{"compound": "HfN(111)/GaN(0001)", "method": "HSE06", "remark": "the cell has a built-in field; an idealized interface; the same calculation in r2SCAN failed its lab check on Si and Ge", "electron injection barrier at the contact [eV]": 0.72, "valence-band Schottky barrier [eV]": 2.48}
{"compound": "Fm-3m YSe(100) on P63mc InN(10-10)", "method": "r2SCAN+rVV10 with HSE06 band edges", "remark": "this method failed a lab check: a barrier's change between two metals on one substrate", "Schottky barrier Φ_n [eV]": -0.79, "Schottky barrier Φ_p [eV]": 1.48}
{"compound": "Mo2C(010) [Pbcn] contact to RuAl2(001) [Fddd]", "method": "r2SCAN+rVV10 with HSE06 band edges", "remark": "this method failed a lab check: a barrier's change between two metals on one substrate", "Schottky barrier Φ_n [eV]": 0.70, "Schottky barrier Φ_p [eV]": -0.11}
{"compound": "Hf(0001) [P63/mmc] contact to Sb2S3(100) [Pnma]", "method": "r2SCAN+rVV10 with HSE06 band edges", "remark": "this method failed a lab check: a barrier's change between two metals on one substrate", "Schottky barrier Φ_n [eV]": 0.59, "Schottky barrier Φ_p [eV]": 1.20}
{"compound": "interface between Ag3Sn and Ge(001)", "method": "r2SCAN with HSE06 band edges", "remark": "this method failed its lab check", "Schottky barrier Φ_n [eV]": 0.66, "Schottky barrier Φ_p [eV]": -0.01}
{"compound": "NiSi0.5Ge0.5(10-1)/Si0.5Ge0.5(111) interface with interstitial H", "system": "1.88×10¹⁴ per cm²", "method": "HSE06", "remark": "an idealized interface; the same calculation in r2SCAN failed its lab check", "electron injection barrier at the contact [eV]": 0.72, "valence-band Schottky barrier [eV]": 0.20}
{"compound": "Zr(0001) on KBr(110) (rock salt structure)", "method": "r2SCAN+rVV10 with HSE06 band edges", "Schottky barrier Φ_n [eV]": 0.84}
{"compound": "Ta4N5(100) [I4/m] contact to As2Te3(001) [C2/m]", "method": "r2SCAN+rVV10 with HSE06 band edges", "remark": "this method failed a lab check: a barrier's change between two metals on one substrate", "Schottky barrier Φ_n [eV]": -0.03, "Schottky barrier Φ_p [eV]": 0.70}
{"compound": "amorphous Si0.7Zr0.3O2 on a 4H-SiC substrate", "method": "r2SCAN with hybrid band edges", "remark": "a learned potential made the glass; this method failed a lab check: barrier for electrons", "conduction band offset (Si0.7Zr0.3O2 relative to 4H-SiC) [eV]": 1.949}
{"compound": "amorphous Zr0.7Nb0.3O1.31N0.56 on a GaN substrate", "method": "r2SCAN with hybrid band edges", "remark": "a learned potential made the glass; this method failed a lab check: barrier for electrons", "conduction band offset (Zr0.7Nb0.3O1.31N0.56 relative to GaN) [eV]": 0.121}
{"compound": "Cr(110) on an orthorhombic perovskite-structured CaTiO3(001) substrate", "method": "r2SCAN+rVV10 with HSE06 band edges", "Schottky barrier Φ_n [eV]": 0.00}
{"compound": "Pd(111) on a fluorite-structured SrF2(110) substrate", "method": "r2SCAN+rVV10 with HSE06 band edges", "Schottky barrier Φ_n [eV]": 4.85}
{"compound": "Cu6Sn5(001) [C2/c] contact to CdSe(110) [F-43m]", "method": "r2SCAN+rVV10 with HSE06 band edges", "remark": "this method failed a lab check: a barrier's change between two metals on one substrate", "Schottky barrier Φ_n [eV]": 0.15, "Schottky barrier Φ_p [eV]": 1.24}
{"compound": "ZrRuSi on SiGe(110)", "method": "r2SCAN with HSE06 band edges", "remark": "this method failed its lab check", "Schottky barrier Φ_n [eV]": 0.59, "Schottky barrier Φ_p [eV]": 0.44}
{"compound": "substitutional In on the Si site at the C49-TiSi2(010)/Si(001) interface", "system": "1.69×10¹⁴ per cm²", "method": "r²SCAN", "remark": "a nearly equal site gives another shift; an idealized interface; this method failed its lab check", "electron injection barrier at the contact [eV]": 0.56, "valence-band Schottky barrier [eV]": 0.22}
{"compound": "IrTe2–monolayer arsenene interface", "method": "r2SCAN+rVV10 with HSE06 band edges", "remark": "this method failed a lab check: a barrier's change between two contacts, against spectra", "Schottky barrier Φ_n [eV]": 0.961, "Schottky barrier Φ_p [eV]": 1.143}